When the band of the umbrella of CH3 bonded to Si (3 modes per cell) at the reacting site before the step O-SiMe3* + AlCl3 → O-AlCl2* + SiMe3Cl (earlier: SiMe3(NMe2) binds at O-H and loses NMe2 as HNMe2) on α-cristobalite SiO2(101) with 4.9 single silanols per nm² (1.6 nm² cell) is calculated with r2SCAN+rVV10 (remark: such values missed their lab check in r2SCAN+rVV10), the lowest harmonic frequency in the band is 1268 cm^-1 and the harmonic vibrational frequency of the band's highest mode is 1279 cm^-1.